Calculated properties

Within HISS, the CaSi2SrZn2(11-20) surface (P-3m1) (8.4 Å thick layer) is found to have an electron affinity χ of 2.93 eV.

the Co2CuF8Sr(010) surface (Cmmm) (10.8 Å thick layer) was studied in r²SCAN+rVV10, where its electron affinity χ equals 5.53 eV.

Within r²SCAN+D3(BJ), the HfS2(001) surface (Fd-3m) (7.7 Å thick layer) is found to have an electron affinity χ of 4.95 eV.

Within HISS, the Cd2Mg2STe3(010) surface (Cm) (4.4 Å thick layer) is found to have an electron affinity χ of 3.01 eV.